Calculations on an O atom (bonded to 2 Ga and 2 Zn at 1.94 to 2.08 Å) in a-InGaZnO4 (cooling rate 270 K/ps) (defect-free, quenched sample 7) with HSE06 on r2SCAN geometries (remark: such values missed their lab check; a learned potential made the glass) yield a nuclear quadrupole coupling constant C_Q of ¹⁷O of 2.85 MHz.

Calculations on an O atom (bonded to 1 Ga and 2 Zn at 1.81 to 1.93 Å) in amorphous Ga-Zn mixed oxide with a molar Ga-to-Zn ratio of 1:1 (defect-free, quenched sample 1) with LAK on r2SCAN geometries (remark: such values missed their lab check; a learned potential made the glass) yield a nuclear quadrupole coupling constant C_Q of ¹⁷O of 4.46 MHz.

Calculations on an O atom (bonded to 2 In, 1 Ga and 1 Zn at 1.85 to 2.30 Å) in non-crystalline In–Ga–Zn oxide with [In]:[Ga]:[Zn] = 1:1:2 (defect-free, quenched sample 2) with r2SCAN (remark: such values missed their lab check; a learned potential made the glass) yield a nuclear quadrupole coupling constant C_Q of ¹⁷O of -2.52 MHz and an EFG asymmetry parameter η of 0.87.

Calculations on an O atom (bonded to 3 Ga at 1.86 to 1.98 Å) in non-crystalline In–Ga–Zn oxide with [In]:[Ga]:[Zn] = 2:2:1 (defect-free, quenched sample 8) with HSE06 on r2SCAN geometries (remark: such values missed their lab check; a learned potential made the glass) yield a nuclear quadrupole coupling constant C_Q of ¹⁷O of 4.59 MHz.

With r2SCAN, we obtain for an O atom (bonded to 3 In; to 4 In without the defect; 3.10 Å from the defect) at an O vacancy (charge 0; the missing O was bonded to 4 In; nearest metals In at 1.8 Å, In at 2.2 Å, In at 2.9 Å, In at 3.0 Å and In at 3.1 Å) in am-In2O3 (remark: such values missed their lab check; a learned potential made the glass; it may ionize in a larger cell; includes a lasting rearrangement of the glass) a nuclear quadrupole coupling constant C_Q of ¹⁷O of 4.97 MHz and an EFG asymmetry parameter η of 0.51.

With r2SCAN, we obtain for an O atom (bonded to 3 In and 1 Zn; 3.83 Å from the defect) at interstitial H (charge -1; as H on metal; nearest metals Zn at 1.6 Å, In at 2.1 Å, In at 2.9 Å, In at 3.0 Å and In at 3.1 Å) in non-crystalline In–Ga–Zn oxide with [In]:[Ga]:[Zn] = 4:2:3 (remark: such values missed their lab check; a learned potential made the glass; usually not the lowest form at this charge) a nuclear quadrupole coupling constant C_Q of ¹⁷O of 2.64 MHz and an EFG asymmetry parameter η of 0.62.

With HSE06 on r2SCAN geometries, we obtain for an O atom (bonded to 2 In and 1 Ga at 1.82 to 2.23 Å) in non-crystalline In–Ga–Zn oxide with [In]:[Ga]:[Zn] = 3:1:1 (defect-free, quenched sample 4) (remark: such values missed their lab check; a learned potential made the glass; the sign means little, as η is near 1) a nuclear quadrupole coupling constant C_Q of ¹⁷O of 3.23 MHz.

With r2SCAN, we obtain for an O atom (bonded to 2 In and 2 Zn; 2.77 Å from the defect) at interstitial H (charge -1; as a hydroxyl; nearest metals Zn at 2.4 Å, Zn at 2.4 Å, Zn at 2.6 Å, In at 2.9 Å and In at 3.0 Å) in non-crystalline In–Ga–Zn oxide with [In]:[Ga]:[Zn] = 2:1:2 (remark: such values missed their lab check; a learned potential made the glass; it may ionize in a larger cell; metals trap two of the electrons, and in HSE06 such forms are almost never as stable as charge +1; includes a lasting rearrangement of the glass) a nuclear quadrupole coupling constant C_Q of ¹⁷O of 2.39 MHz and an EFG asymmetry parameter η of 0.76.

Calculations on an O atom (bonded to 2 In, 1 Ga and 1 Zn at 1.83 to 2.55 Å) in amorphous In-Ga-Zn oxide (In:Ga:Zn = 1:1:4) (defect-free, quenched sample 3) with r2SCAN (remark: such values missed their lab check; a learned potential made the glass) yield a nuclear quadrupole coupling constant C_Q of ¹⁷O of 3.20 MHz and an EFG asymmetry parameter η of 0.54.